Crystal; Space group; Case; Theory; Remark; Result
D022 Al3Hf; I4/mmm, no. 139; D022 structure; RPBE + Boltzmann transport; the same calculation in r2SCAN missed its lab check; "electrical resistivity due to phonon scattering at 295 K, current along a 10.3 μΩ-cm; c-axis phonon-limited resistivity at 295 K 11.1 μΩ-cm; ρph,avg at 295 K (average over directions) 10.5 μΩ-cm"
PdBi; P63/mmc, no. 194; -; PBEsol + Boltzmann transport with electron-phonon scattering; the same calculation in r2SCAN missed its lab check; "electrical resistivity due to phonon scattering at 295 K, current along a 10.3 μΩ-cm; c-axis phonon-limited resistivity at 295 K 13.3 μΩ-cm; phonon-limited electrical resistivity at 295 K from the direction-averaged conductivity 11.1 μΩ-cm; electron mean free path at 295 K, ρλ/ρph 8.79 nm"
CrB-type VB; -; -; r²SCAN + Boltzmann transport; this method missed its lab check; "electrical resistivity due to phonon scattering at 295 K, current along a 13.2 μΩ-cm; electron-phonon resistivity at 295 K along [010] 8.66 μΩ-cm; c-axis phonon-limited resistivity at 295 K 8.82 μΩ-cm; ρph,avg at 295 K (average over directions) 9.85 μΩ-cm"
Cd3In; Pm-3m; -; RPBE + Boltzmann transport with electron-phonon scattering; "the same calculation in r2SCAN missed its lab check; the lattice has imaginary phonons at 295 K in one or more functionals"; "electron-phonon resistivity ρe-ph at T = 295 K 14.2 μΩ-cm; electron mean free path at 295 K, ρλ/ρph 6.73 nm"
δ′-Al3Li; -; -; r²SCAN + Boltzmann transport with electron-phonon scattering; this method missed its lab check; "electron-phonon resistivity ρe-ph at T = 295 K 4.58 μΩ-cm; electron mean free path at 295 K, ρλ/ρph 17.8 nm"
Heusler Cu2TiIn; -; -; r²SCAN + Boltzmann transport with electron-phonon scattering; this method missed its lab check; "electron-phonon resistivity ρe-ph at T = 295 K 18.6 μΩ-cm; electron mean free path at 295 K, ρλ/ρph 6.64 nm"
B2 ScCu; Pm-3m; -; r²SCAN + Boltzmann transport with electron-phonon scattering; this method missed its lab check; "electron-phonon resistivity ρe-ph at T = 295 K 22.6 μΩ-cm; electron mean free path at 295 K, ρλ/ρph 4.12 nm"
L12 TaRh3; Pm-3m, no. 221; -; RPBE + Boltzmann transport with electron-phonon scattering; the same calculation in r2SCAN missed its lab check; "electron-phonon resistivity ρe-ph at T = 295 K 9.42 μΩ-cm; electron mean free path at 295 K, ρλ/ρph 10.6 nm"
hexagonal close-packed Re; -; -; RPBE + Boltzmann transport with electron-phonon scattering; the lattice has imaginary phonons at 295 K in one or more functionals; "electrical resistivity due to phonon scattering at 295 K, current along a 16.7 μΩ-cm; c-axis phonon-limited resistivity at 295 K 11.6 μΩ-cm; phonon-limited electrical resistivity at 295 K from the direction-averaged conductivity 14.6 μΩ-cm; electron mean free path at 295 K, ρλ/ρph 4.22 nm"
Heusler Cu2ZrAl; -; -; PBEsol + Boltzmann transport with electron-phonon scattering; the same calculation in r2SCAN missed its lab check; "electron-phonon resistivity ρe-ph at T = 295 K 17.4 μΩ-cm; electron mean free path at 295 K, ρλ/ρph 6.95 nm"
B2 MgAu; -; -; RPBE + Boltzmann transport; the same calculation in r2SCAN missed its lab check; "electron-phonon resistivity ρe-ph at T = 295 K 6.10 μΩ-cm; electron-phonon resistivity ρe-ph at T = 373 K 7.76 μΩ-cm; electron-phonon resistivity ρe-ph at T = 673 K 14.1 μΩ-cm"
L21 Cu2HfAl; -; -; RPBE + Boltzmann transport with electron-phonon scattering; the same calculation in r2SCAN missed its lab check; "electron-phonon resistivity ρe-ph at T = 295 K 13.5 μΩ-cm; electron mean free path at 295 K, ρλ/ρph 8.96 nm"
delta-Pd2Al3; -; -; r²SCAN + Boltzmann transport; this method missed its lab check; "electrical resistivity due to phonon scattering at 295 K, current along a 5.56 μΩ-cm; c-axis phonon-limited resistivity at 295 K 7.70 μΩ-cm; ρph,avg at 295 K (average over directions) 6.13 μΩ-cm"
W; Im-3m, no. 229; -; PBEsol + Boltzmann transport; -; "electron-phonon resistivity ρe-ph at T = 295 K 5.04 μΩ-cm; electron-phonon resistivity ρe-ph at T = 373 K 6.49 μΩ-cm; electron-phonon resistivity ρe-ph at T = 673 K 11.9 μΩ-cm"
Heusler ScNi2Sn; Fm-3m; -; PBEsol + Boltzmann transport with electron-phonon scattering; the same calculation in r2SCAN missed its lab check; "electron-phonon resistivity ρe-ph at T = 295 K 40.3 μΩ-cm; electron mean free path at 295 K, ρλ/ρph 3.05 nm"
CaAg2Ge2; I4/mmm, no. 139; -; r²SCAN with spin–orbit coupling + Boltzmann transport; the same calculation in r2SCAN missed its lab check; "electrical resistivity due to phonon scattering at 295 K, current along a 14.1 μΩ-cm; c-axis phonon-limited resistivity at 295 K 8.35 μΩ-cm; ρph,avg at 295 K (average over directions) 11.5 μΩ-cm"